Calculated properties

At the r2SCAN level, an H atom (neighbours Ga at 1.54 Å (which has 3 O); nearest O at 2.76 and 2.77 Å) at an O vacancy holding one H (charge +1; as H on metal; the missing O was bonded to 2 Ga and 1 Zn; nearest metals Ga at 1.8 Å, Ga at 2.7 Å, Zn at 3.0 Å, Zn at 3.5 Å and Ga at 3.6 Å) in amorphous Ga-Zn-O with Ga:Zn = 1:1 (remark: such values missed their lab check, which had only other elements; a learned potential made the glass) shows a ²H quadrupolar coupling constant (C_Q) of 0.078 MHz and a ηQ of 0.04.
According to RPBE//rev-vdW-DF2, H2O adsorbed on CO-precovered Ir(111) with 7.8 CO per nm² (A = 1.03 nm²) (remark: the same calculation in rev-vdW-DF2 missed its lab check on clean surfaces) has an adsorbate binding energy (negative = attractive) of 0.37 eV.
According to RPBE on r²SCAN geometries, a substitutional zinc impurity at the tungsten site (Zn_W) in tungsten hemicarbide [P-31m, #162] (element-rich limits at μi = μi(pure element) or where a vacancy formation energy reaches zero, other compounds neglected) (remark: not checked against measurements) has a solution energy of Zn under W-rich conditions, relative to bulk Zn of 1.25 eV and a solution energy of Zn under C-rich conditions, relative to bulk Zn of 1.20 eV.
According to r2SCAN, one Br atom captured by the Ni monovacancy in trinickel aluminide [Pm-3m, #221] (Br coordination: 8 Ni + 4 Al, incl. E_f of the Ni vacancy, μ_Br from Br2(g), μ_Ni from elemental Ni) (remark: not checked against measurements; run without spin, though r2SCAN would give the crystal moments) has a heat of solution without zero-point correction of 2.87 eV and a ZPE-corrected solution energy of 2.88 eV.
According to harmonic transition-state theory on optB88-vdW//rev-vdW-DF2, the reaction Rh(EtCp)(cod)* → Rh(cyclo[CCH2CH2CHCHCH2CH2CH])(EtCp)* + H* on Rh(211) precovered with 11.2 H per nm² (1.78 nm² cell, cod: 1,5-cyclooctadiene) (remark: the same calculation in rev-vdW-DF2 missed its lab check on clean surfaces' barriers; the barrier may be too high, as the path starts above the reactants' lowest state; may be too fast, as any rise to the separated fragments isn't counted) has a log10 of the reactive uptake coefficient at 300 °C, excluding site blocking by the layer of 0.0.
At the LAK on r²SCAN+rVV10 geometries level, 2H-stacked MoS2 (P63/mmc) in which chlorine substitutes for 1% of the sulfur atoms (impurity density 3.7×10²⁰ cm⁻³) (bulk layered crystal, periodic neutral dopants, undoped r2SCAN+rVV10 lattice, site symmetry m, no SOC) (remark: not checked against measurements; another form is close in energy, and other methods may prefer it) shows an energy of the conduction valley at K relative to the band edge in the undoped host of 0.038 eV and a doping-induced change in the energy of the K electron valley above the conduction band edge of 0.003 eV.
At the LAK on r²SCAN geometries level, an O atom (bonded to 3 In and 1 Zn; 3.28 Å from the defect) at an O vacancy holding one H (charge +1; as H on metal; the missing O was bonded to 2 In and 2 Zn; nearest metals Zn at 1.8 Å, In at 2.2 Å, In at 2.2 Å, Zn at 2.9 Å and Zn at 3.5 Å) in amorphous In-Ga-Zn oxide (In:Ga:Zn = 5:1:3) (remark: such values missed their lab check; a learned potential made the glass) shows a NQCC C_Q for ¹⁷O of 2.87 MHz.
At the r2SCAN level, an In atom (bonded to 6 O; 2.75 Å from the defect) (the higher in coupling of 2 such) at interstitial H (charge -1; as a hydroxyl; nearest metals In at 2.4 Å, In at 2.7 Å, In at 2.7 Å, In at 2.8 Å and Zn at 2.8 Å) in amorphous In-Zn oxide (In:Zn = 2:1) (remark: such values missed their lab check, which had only other elements; a learned potential made the glass; the structure isn't a minimum in HSE06; it may ionize in a larger cell; metals trap two of the electrons, and in HSE06 such forms are almost never as stable as charge +1) shows a ¹¹⁵In NMR quadrupolar coupling parameter C_Q of -166 MHz and a ηQ of 0.45.
At the PBEsol ΔSCF on r²SCAN+rVV10 geometries level, a surface Si atom (bonded to 3 Si, and to O of the adsorbate; 2.8 Å below the adsorbate-free surface's top heavy atom) beside reacted H2O2 (split into H2O (with no bond to the surface) and O (on Si)) on Cl-terminated Si(111) (one Cl per top-layer Si atom) (at a coverage of 0.87/nm²) (remark: other products may be lower) shows a Si 2p3/2 binding energy (referenced to the vacuum level of the adsorbate-free surface, calibrated to one measured line) of 105.52 eV and a silicon 2p3/2 core-electron binding energy shift (ΔCEBE) from the same level in the substrate of 0.38 eV.
According to r²SCAN+rVV10 on r²SCAN geometries, interstitially incorporated Co in amorphous Y2O3 (charge state 0, averaged over cells) (remark: not checked against measurements; a learned potential made the glass) has an activation barrier for moving 10 Å from the ground-state site of 2.46 eV.
According to RPBE//r²SCAN+rVV10, the reaction Cl(surface) + HF(g) → F(surface) + HCl(g) on mixed Cl/F-terminated Ge(100)-(2×1), made from the one-Cl-per-dimer-atom surface by replacing 4.7 Cl per nm² with F (cell area 1.28 nm²) (remark: r2SCAN+rVV10 missed its lab check on metals) has a ΔEr averaged over coverage from 0 to this value of 0.25 eV and an avg. reaction energy, initial coverage 3.1 nm⁻², final coverage as stated of 0.25 eV.
At the CCSD(T)//ωB97X-D3(BJ) level, the protolytic elimination of CH4 from B(CH3)3 + HBr to form BBr(CH3)2 in the gas phase (remark: the same calculation in ωB97M-V missed its lab check on activation energies; its basis overbinds saddles with such heavy atoms, so the barrier is probably too low) shows an enthalpy barrier at 298 K with respect to the free reactants on the singlet potential energy surface of 68.6 kJ mol⁻¹.
At the HISS level, V_O in a-Ga-Sn-O (Ga:Sn = 1:1) (average over sites) (remark: a learned potential made the glass; not checked against measurements) shows a lowest single-hop barrier, charge +2, vacancy moving of 0.75 eV.
At the ωB97M-V/SMD//B3LYP-D4 level, the second transition state in the aqueous cleavage of the Si-O bond of Si(OH)3-OB(OH)2 (a cluster model of borosilicate glass) by OH⁻ with N(CH3)4⁺ (3 further explicit waters, etchant at 1 mol/L, its parts already together, associative path; at this point: Si-O breaks) shows a Si-O Wiberg bond order (bond to the leaving group) of 0.24, an intrinsic atomic orbital partial charge on the central silicon atom of 1.89 e and an IAO charge on the leaving O of -0.86 e.
According to HSE06, the oxygen–hafnium complex (O_i–Hf_Y) in cubic yttrium(III) oxide (lowest formation energy configuration for each q) (remark: not checked against measurements) has a relaxation volume at charge +1, Fermi level at the top of the valence band of 0.1 Å3, a trace of the relaxation volume tensor for q = +1, EF at the CBM of 4.7 Å3, a min. slope of formation energy vs. (001) biaxial tensile strain across orientational variants of the defect, q = +1, EF = VBM of -42 meV/%, a biaxial strain coefficient of the defect formation energy ((001) plane, tensile positive), highest value over all orientations, charge state +1, Fermi energy at the valence-band edge of 34 meV/%, a strain derivative of the defect formation energy for uniaxial stress along [110] (tensile strain positive), charge state +1, EF at the VBM, minimum over defect orientations of -62 meV/% and a maximum strain derivative of the defect formation energy over orientations, uniaxial tension along [110], charge state +1, Fermi level at the VBM of 45 meV/%.
According to transition-state theory on RPBE with PBEsol's prefactor, a single Sn adatom at a type-A step edge (square microfacet) of Ru(0001) (remark: the same calculation in r2SCAN+rVV10 missed its lab check on barriers) has a Γ_hop per path for step descent at 25 °C of 6.5e+07 s⁻¹, a Γ_hop per path for step descent at 100 °C of 4.6e+08 s⁻¹, a Γ_hop per path for step descent at 250 °C of 4.3e+09 s⁻¹ and a Γ_hop per path for step descent at 400 °C of 1.5e+10 s⁻¹.
According to r²SCAN ΔSCF on HSE06 geometries, an O atom (bonded to 1 Ga at 1.90 Å, 1 Zn at 1.97 Å and 2 In at 2.15 to 2.25 Å; 3.2 Å from the defect's centre; 7.0 Å into the amorphous InGaZnO4 from the other interface) at an O vacancy with added 2 H (charge +2; 6.8 Å into the amorphous InGaZnO4 from the interface) in a stack of amorphous Al2O3/amorphous InGaZnO4 heterostructure (remark: atoms' shifts narrowly missed their lab check; one small model of the interface; includes a wider rearrangement of the stack; atoms move off their sites) has an O 1s core-level shift (CLS) referenced to the same atom in the defect-free cell of 0.61 eV.
At the r²SCAN+rVV10 level, the reaction O-WCl4* + H2S → O-WCl3(SH)* + HCl (co-reactant's ligand exchange; following O-H* + WCl5 → O-WCl4* + HCl; the grafted W is bonded to one O and one OH of the surface) on alpha-cristobalite SiO2 (101) surface, single silanol coverage 4.9 /nm² (surface supercell of 1.63 nm²) shows a length of the newly formed W-S bond in the product of 2.29 Å and a length of the newly formed H-O bond in the product of 0.96 Å.
At the HSE06 level, In_i near the a-Al2O3/a-InGa3Zn2O8 interface (2.8 Å into the amorphous InGa3Zn2O8 from interface 1, bonded to 6 O at charge +3, bonded to 1 Ga + 3 O at charge +1) (remark: one site in one model) shows a total spin magnetisation in charge state +2 of 1 μ_B, a minimum bond length at the In atom (In–O bond), charge state +2 of 2.170 Å, a partial charge of the indium atom from intrinsic atomic orbitals, charge state +2 of 0.93 e and a Hirshfeld spin on the main spin-bearing atom, In, q = +2 of 0.32 μ_B.
According to HSE06-D3(BJ)//r²SCAN+rVV10, the reaction N-Zr(NEtMe)3* + NH3 + NH3 → N-Zr(NH2)(NEtMe)2* + HNEtMe + NH3 (co-reactant's ligand exchange; following N-H* + Zr(NEtMe)4 → N-Zr(NEtMe)3* + HNEtMe; the grafted Zr is bonded to one NH and one NH2 of the surface) on (0001) surface of β-Si3N4 covered with NH2 (6.0 nm⁻²) and NH (6.0 nm⁻²) (simulation cell of area 1.50 nm²) has an E_LUMO of the reacted slab vs. vacuum (any gas-phase product removed) of -0.78 eV.
According to r²SCAN+rVV10, a 5-atom Co cluster on bare cubic TaN(100), distorted (lowest form found, unreacted with the surface) (remark: this method missed its lab check; the intact adatom is only metastable; the slab's magnetism may be an artefact; a soft, vacancy-free slab, unlike the real crystal) has an Eb = [n E_adatom/slab − E_cluster/slab − (n − 1) E_slab]/n of 0.80 eV and a single-atom removal energy, referenced to an isolated adatom on the surface of 1.35 eV.
At the HSE06-D3(BJ) on r²SCAN+rVV10 geometries level, a bilayer of HfSSe (Se-Hf-S from the bottom) on HfSSe (S-Hf-Se from the bottom) in AbC AcB stacking (site order: bottom to top, uppercase = anion) (remark: not checked against measurements) shows an electrostatic potential jump from the vacuum below to the vacuum above of 57.1 mV.
At the ωB97X-D3(BJ) level, the protonolysis channel of the gas-phase Ti(CH3)Cl3 + (CH3)3CNH2 reaction leading to Ti((CH3)3CNH)Cl3 + CH4 shows an entropy of activation at 298 K and 1 bar (singlet pathway, from separated reactants) of -185.3 J/(mol K) and a ZPE correction to the singlet barrier height measured from the isolated reactants of -4.0 kJ mol⁻¹.
At the DD-PBE0 on r²SCAN geometries level, interstitially incorporated Ag in amorphous La2O3 (+1 charge state, Fermi level at the middle of the gap, averaged over supercells using the most stable site in each) (remark: not checked against measurements; a learned potential made the glass; the glass settled further in some cells) shows an incorporation energy relative to an isolated Ag atom of -1.58 eV.
According to PBEsol on HSE06 geometries, a substitutional silver impurity at the zirconium site (Ag_Zr) in monoclinic zirconium oxide [P2_1/c, #14] (charge 0, spin 1/2, about C1 symmetry, nucleus: O with 3 Zr at 2.08 to 2.18 Å and 1 O at 2.36 Å, 2.36 Å from the atom with the most spin) (remark: a lower, rearranged state exists) has an isotropic ¹⁷O hyperfine constant A_iso of -25.3 MHz, an anisotropic ¹⁷O hyperfine coupling constant b (A∥ = a + 2b) of -36.8 MHz, a ¹⁷O nuclear quadrupole coupling e²Qq/h of -3.46 MHz and a N↑ − N↓ in the atom's Voronoi cell of 0.237 electrons.
At the r²SCAN on r²SCAN+rVV10 geometries level, an N atom (in C6H18N3Zr; bonded to 2 C and Zr; accepting an H bond from N; one of 3 alike) of the adsorbed product of the step N-H* + Zr(NMe2)4 → N-Zr(NMe2)3* + HNMe2 on (111) surface of TiN with a full NH overlayer where the next nitrogen layer would lie (at a coverage of 1.08/nm²) (remark: an idealized termination; the product may have lower forms) shows a net Bader charge of the nitrogen atom in the ground state of -1.30 e and a range of initial-state N 1s core-level shifts among like atoms (max − min) of 0.08 eV.
At the TASK level, a Si dangling bond (backed by three N) with P in place of the Si near the interface of SiO2 on Si3N4 (model 2) (at a depth of 2.3 Å in amorphous Si3N4 from interface 1) (remark: one site in one model; one charge is only metastable; the glass itself may hold the carrier; the same calculation in HSE06 missed its lab check) shows a defect level (+1/0) above EV of a-Si3N4 of -0.29 eV.
At the ωB97M-V/C-PCM//B3LYP-D4 with no outer waters and a literature proton hydration energy level, the aqueous equilibrium [Ti(C6H5O2)(OH)(H2O)4]²⁺ ⇌ [Ti(C6H4O2)(OH)(H2O)4]⁺ + H⁺ (ligand, in any protonation state: catecholate) (remark: the same calculation in ωB97M-V/SMD missed its lab check) shows a −log Ka at 25 °C of -11.4.
According to PBEsol, an isolated Pd adatom at the B-type step (triangular microfacet) on Au(111) (remark: the same calculation in r2SCAN+rVV10 missed its lab check on metal adatoms) has an Ead at the lower side of the step edge (isolated-atom reference, negative = stable) of -3.902 eV.
At the r²SCAN ΔSCF on r²SCAN+rVV10 geometries level, an N atom (bonded to 2 H and N, and to Hf of the surface) of intact adsorbed N2H4 on hydroxylated monoclinic HfO2(001) surface (7.6 bridging OH/nm²) (at a coverage of 0.95/nm²) (remark: its lab check passed, but had no case like this) shows a N 1s binding energy (referenced to the vacuum level of the adsorbate-free surface, calibrated to one measured line) of 406.28 eV.
According to harmonic transition-state theory on optB88-vdW//rev-vdW-DF2, the dissociation of adsorbed AlH(CH3)2 into adsorbed Al(CH3)2 and H on the Ru-covered, Al-terminated RuAl(100) surface (22.3 Ru nm⁻²) (A = 1.07 nm²) (remark: the same calculation in rev-vdW-DF2 missed its lab check on clean surfaces' barriers; the layer has a lower arrangement that the search missed; the program warned about an electronic state; the layer is metastable) has a log10 of the reactive sticking coefficient at 300 °C of 0.0.
At the r²SCAN with semicore states level, an O atom (bonded to 3 In and 1 Zn at 2.04 to 2.26 Å) in amorphous In-Ga-Zn oxide (In:Ga:Zn = 2:1:3) (defect-free, quenched sample 7) (remark: such values missed their lab check; a learned potential made the glass) shows a NQCC C_Q for ¹⁷O of 3.50 MHz.